Calculated properties

With PBEsol on r²SCAN+rVV10 geometries, we obtain for a free-standing (112) film of 8 cation layers cut from tetragonal (P42/nmc) HfO2 (indexed on a 3.6 × 3.6 × 5.2 Å cell, at +3% biaxial strain, bare) (remark: not checked against measurements; the film left that phase as it relaxed, and what it became depends on the search) a surface excess energy per unit area, averaged over both sides and referenced to the equally strained crystal of 1.391 J m-2, a ΔE vs. unstrained bulk m-phase (P21/c) of 597.3 meV per cation and an unsigned vacuum potential jump ΔV_vac between opposite faces of 0.00 eV.
With one-shot HSE06 on r²SCAN+rVV10 orbitals and geometries, we obtain for a free-standing (011) slab of polar orthorhombic (Pca21) ZrO2 with 8 cation layers (polar axis c, with 2 × (F⁻ added on the positive face and O replaced by F on the negative face) per 38 Å² cell) (remark: not checked against measurements; includes the effect of the field from its faces' net charge; it may have no barrier to the lower form; only metastable) a surface excess energy per unit area, averaged over the top and bottom surfaces and referenced to the crystal and free HF and H2O at 0 K of 0.600 J m-2 and a total energy referenced to the monoclinic (P21/c) bulk crystal and isolated HF and H2O at T = 0 K of 239.6 meV per cation.